r2SCAN+rVV10 predicts that a substrate-free Hf0.5Zr0.5O2 film 5 cation layers thick, cut parallel to the (110) plane of the tetragonal P42/nmc crystal (clean slab, Hf and Zr on alternating planes, indexed to a 3.6 × 3.6 × 5.2 Å bulk cell) (remark: not checked against measurements; the film left that phase as it relaxed, and what it became depends on the search) has a surface excess stress per side of the slab, parallel to the 5.06 Å cell axis (negative if compressive) of 1.01 N/m, an excess stress per surface transverse to the 5.06 Å cell edge (positive values tensile) of 2.92 N/m and a magnitude of the excess shear force per unit length per face along the 5.06 Å cell edge of 0.18 N/m. r²SCAN predicts that a Ga atom (bonded to 4 O; 3.50 Å from the defect) at an O vacancy holding one H (charge +1; as H on metal; the missing O was bonded to 3 In and 1 Ga; nearest metals Ga at 2.0 Å, In at 2.3 Å, In at 2.4 Å, In at 2.5 Å and In at 2.9 Å) in non-crystalline In–Ga–Zn oxide with [In]:[Ga]:[Zn] = 3:1:1 (remark: such values missed their lab check; a learned potential made the glass) has a ⁷¹Ga quadrupole coupling constant (C_Q) of 33.4 MHz and a quadrupolar asymmetry parameter ηQ of 0.45. r²SCAN predicts that an O atom (neighbours Ga at 1.86 Å (which has 5 O), Ga at 2.01 Å (5 O), In at 2.11 Å (5 O); H at 2.21 Å; 2.21 Å from the defect) at an O vacancy holding one H (charge -1; as H on metal; the missing O was bonded to 1 In, 1 Ga and 1 Zn; nearest metals In at 1.5 Å, Ga at 1.6 Å, Ga at 2.6 Å, Ga at 3.5 Å and Ga at 3.6 Å) in InGaZnO4 (amorphous) (remark: not checked against measurements; a learned potential made the glass; the structure isn't a minimum in HSE06; metals trap two of the electrons, and in HSE06 such forms are almost never as stable as charge +1; without the cell's charged background, about 0.2 eV higher per unit of positive charge; with the core hole its sign may differ) has a ΔEB(O 1s, initial state) with respect to the pristine-film O average of -0.88 eV and an initial-state chemical shift of the O 1s XPS binding energy from the same atom's defect-free value of -0.88 eV. ωB97X-D3(BJ) gives gaseous B(SH) (name: (sulfanyl)boron) a zero-point energy of 0.253 eV. B3LYP-D4/C-PCM with no outer waters predicts that aqueous [TaF5(OH)]⁻ (octahedral, singlet) has a shortest bonded Ta–F distance of 1.941 Å, a maximum bond length r_max(Ta–F) of 1.960 Å and a bond distance between tantalum and the hydroxyl oxygen of 1.880 Å. ωB97M-V//PBE0-D3(BJ) gives the gas-phase reaction OsCp2 → OsCp + Cp (remark: not checked against measurements) a reaction enthalpy for bond cleavage at 298 K of 658.0 kJ/mol, a Gibbs energy change on reaction at 298 K and 1 bar of 587 kJ/mol, a Gibbs energy change on reaction at 500 K and 1 bar of 538 kJ/mol and a Gibbs energy change on reaction at 700 K and 1 bar of 490 kJ/mol. HSE06-D3(BJ)//r2SCAN+rVV10 predicts that the reaction O-H* + BCl3 → O-BCl2* + HCl on amorphous Al2O3 with 7.2 OH per nm² (1.11 nm² cell) (remark: r2SCAN+rVV10 missed its lab check on barriers; a lower path may exist; one patch of a glass that a learned potential made; other bonds change too; the saddle may be that of another motion; the slab has a lower form) has a TS energy relative to separated reactants of -1.29 eV. ωB97M-V//ωB97X-D3(BJ) gives gaseous HfH(NMe2) (name: (dimethylamido)hydridohafnium) (remark: not checked against measurements) a vertical detachment energy (VDE) of the anion of 0.24 eV. LC-ωPBE-D3(BJ)/SMD//B3LYP-D4 gives the aqueous cleavage of the Si-O bond of Si(OH)-O at a bridgehead of the cage Si(OSiH2O)3SiH (a cluster model of SiO2) by acid hydrolysis with H3O⁺ (plus 3 explicit H2O, etchant conc. 1 M, proceeding associatively) (remark: this method missed its lab check; the change with temperature is unreliable; probably too high, as the hydronium must stay beside the bond) a log₁₀(k_TST/s⁻¹) per bond (80 °C, [etchant] = 1 M) of -2.1 and a log₁₀(k_TST/s⁻¹) per bond (160 °C, [etchant] = 1 M) of -1.4. GGA-PBEsol gives a large 1-ML-high island on the (111)-oriented surface of metallic rhodium (Rh) (space group Fm-3m) (unreconstructed, Wulff construction at 0 K from the close-packed A (square microfacet) and B (triangular microfacet) steps and the open step along [11-2]) (remark: the same calculation in r2SCAN+rVV10 missed its lab check) an island shape anisotropy (largest width over smallest width) of 1.15, an A-step share of the island perimeter of 43 %, a fraction of the island perimeter occupied by B steps of 56 % and a relative contribution of open step edges parallel to [11-2] to the island's boundary length of 0.0 %. PBE0-D3(BJ)//ωB97X-D3(BJ) gives the SnF3 + NH2 dissociation channel of the isolated SnF3(NH2) molecule (remark: not checked against measurements) a bond dissociation energy at 0 K of 2.99 eV. GGA-PBEsol predicts that Ga-doped anatase TiO2 with 4 Ga substituting for Ti and 2 oxygen vacancies per 8 formula units (stress-free P1 structure, lowest-energy arrangement identified, parent anatase axes, a ≤ b) (remark: not checked against measurements; the anatase cell is probably only metastable; the anatase cell is partly reconstructed) has a cell length a of 3.383 Å, a b-axis lattice constant of 3.756 Å, a cell parameter along the c axis of 10.047 Å, a volume per formula unit of 31.90 Å3 and a maximum deviation of the cell angles from 90° of 1.6 °. r2SCAN+rVV10//rev-vdW-DF2 predicts that loss of one I atom from adsorbed SiCl3I to the surface, forming SiCl3* and I*, on Si-terminated NiSi2(111) (remark: not checked against measurements) has an energy change of the surface reaction, each species adsorbed on its own of -1.34 eV. LAK on r2SCAN geometries gives an O atom (bonded to 2 In and 1 Zn; to 2 In, 1 Ga and 1 Zn without the defect; 2.34 Å from the defect) at an O vacancy holding one H (charge -1; as H on metal; the missing O was bonded to 3 In and 1 Zn; nearest metals Zn at 1.7 Å, In at 2.1 Å, In at 2.4 Å, In at 2.5 Å and In at 3.5 Å) in non-crystalline In–Ga–Zn oxide with [In]:[Ga]:[Zn] = 3:1:2 (remark: such values missed their lab check; a learned potential made the glass; it may ionize in a larger cell; metals trap two of the electrons, and in HSE06 such forms are almost never as stable as charge +1) a ¹⁷O quadrupolar coupling constant C_Q of -2.40 MHz. PBEsol + Kubo-Greenwood gives randomly placed Ti atoms on Al sites in Al3Ti (space group I4/mmm) (D022 structure, 3.1 per 100 lattice sites, or 4% of the Al sites, atoms at rest, averaged over directions) (remark: not checked against measurements) an electrical resistivity in the T → 0 limit of 76.9 uOhm cm and a concentration-normalised residual resistivity of the defects of 25 μΩ cm per % of sites. LAK on r2SCAN geometries predicts that an O atom (bonded to 1 Ga and 3 Zn; to 2 Ga and 2 Zn without the defect; 1.98 Å from the defect) at interstitial H (charge +1; as a hydroxyl; nearest metals Zn at 2.3 Å, Zn at 2.4 Å, Ga at 2.5 Å, In at 2.9 Å and In at 2.9 Å) in non-crystalline In–Ga–Zn oxide with [In]:[Ga]:[Zn] = 2:1:3 (remark: such values missed their lab check; a learned potential made the glass) has a ¹⁷O quadrupolar coupling constant C_Q of -4.18 MHz.